Calculated properties

ordered Si$_{0.75}$Ge$_{0.25}$C (space group P3m1, #156); GFN1-xTB (tight binding); energy relative to the Cm order with 42% unlike pairs: 7.949 meV/atom